Simulation summary

compound	symmetry	theory	total energy with respect to the R3m structure [meV per atom]
CdZnS2	P-4m2, tetragonal	PBEsol+D3(BJ)	-12.39